Simulation summary

Y2ZrRh3 in No. 164, (10-10) slab, film 16.3 angstroms in thickness
functional: hybrid DFT (HSE06)
N(E) within ~0.2 eV of EF: 0.374 states/eV per atom

IrIn in C2/m, (010) surface, 4.4 Å film
functional: DFT (LDA)
N(E) within ~0.2 eV of EF: 0.900 states/eV per atom